Computed values

formula	symmetry	case	functional	remark	result
Ca2PtAu	Amm2	substitutional La on the Ca site (next to 4 Au and 3 Pt), sublattice concentration 1/12	r2SCAN	-	electronic DOS in a window of about ±0.4 eV centered on the Fermi energy 0.391 states/eV per atom
Co5Al	P-62m	(10-10) surface, 14.9 Å film	PBEsol	-	calculated energy gap 0.00 eV
GaAl3AsSb3	Amm2	neutral Ga vacancy, 32-atom cell	HSE06	-	calculated maximum gap around the Fermi energy 0.774 eV; calculated E_gap (HOMO-LUMO) 0.000 eV
MgCdZn2TeSe3	Pm	-	HSE06	-	calculated energy gap 1.30 eV
Fe5AgPt3Ni	Pmm2	-	GAM	doubtful: it includes the strain energy of another functional's geometry	formation energy referenced to the Pmmm phases of Fe5Pt4Ni and Fe5Ag4Ni -6.324 meV/atom
Sr5CaHfO8	Immm	-	HSE06	-	calculated energy gap 5.07 eV
In7GaSe8	R3m	-	HSE06+D3	-	calculated energy gap 1.27 eV
Nb2Sn2Te3S3Se2	Cm	-	LDA	-	electronic DOS in a window of about ±0.4 eV centered on the Fermi energy 0.435 states/eV per atom